Calculated properties

Formula, Symmetry, System, Method, Result
trigonal Zn4S3O, P3m1, ε_biax = +2% in the (0001) plane, HSE06, computed band gap 2.23 eV
CoAl3, Pm-3m, +3% uniaxial strain along [111], CHGNet 0.3.0 (machine-learned potential), volume 13.9 Å³/atom
SnGeO2, -, free-standing 2D crystal, PBE, computed smallest direct gap 3.135 eV
orthorhombic In2AlAsSb2, Imm2, "-4.5% equibiaxial strain in (001), other strain components zero", PBE, mean distance to the nearest neighbour 2.622 Å; shortest distance from As to its first shell of neighbours 2.487 Å; longest distance from As to its first shell of neighbours 2.636 Å
tetragonal La2ZnZr3O10, I-4m2, -, PBE, density 5.569 g/cm³; mean distance to the nearest neighbour 2.108 Å; lattice constant a 4.006 Å; lattice constant c 28.88 Å; mean distance from the Zr site to its first shell of neighbours 2.059 Å
monoclinic In2GaAlO6, Cm, -, LDA, formation energy -2.16 eV/atom
trigonal Mg2AsCl, P3m1, ε_biax = -2.4% in the (0001) plane, PBE, volume 22.7 Å³/atom
CoPd5Br2, -, "sheet, on the lattice of CoPd5I2", PBE, work function 5.16 eV